Calculated properties

Co3PtGe4 (C2/m) by SevenNet-0 (machine-learned potential) => minimum optical phonon frequency ω_min at the Γ point (imaginary modes negative) 52.17 1/cm
hexagonal Cr4 N3 V1 (P63/mmc) by PET-OMat-S (machine-learned potential) => minimum optical phonon frequency ω_min at the Γ point (imaginary modes negative) -105.2 1/cm
hexagonal Ni1 Pd1 Si1 Sr1 (P-6m2) by PET-OMat-S (machine-learned potential) => minimum optical phonon frequency ω_min at the Γ point (imaginary modes negative) 42.29 1/cm
tetragonal ordered Cs0.25Rb0.25K0.5CaAs (I4mm) by SevenNet-l3i5 (machine-learned potential) => minimum optical phonon frequency ω_min at the Γ point (imaginary modes negative) 35.30 1/cm
hexagonal Li3 N1 (P6/mmm), (0001) plane strained biaxially by -2% by r2SCAN+D4 => minimum optical phonon frequency ω_min at the Γ point (imaginary modes negative) -96.32 1/cm, one-third of the trace of the high-frequency dielectric tensor 5.119, zero-frequency electronic refractive index (directional average) 2.263; vs observed: unstrained Li3 N1 (P6/mmm): refractive index 2.12 (at 589 nm)
orthorhombic Ca2 O6 Sn1 Zr1 (Pmm2) by SevenNet-l3i5 (machine-learned potential) => minimum optical phonon frequency ω_min at the Γ point (imaginary modes negative) -156.8 1/cm
tetragonal ordered GeTe0.5Se0.5 (P4/mmm) by rev-vdW-DF2 => minimum optical phonon frequency ω_min at the Γ point (imaginary modes negative) -112.3 1/cm
rhombohedral C1 Ge1 Si8 (R3m) by PET-MAD-S 1.6 (machine-learned potential) => minimum optical phonon frequency ω_min at the Γ point (imaginary modes negative) 74.56 1/cm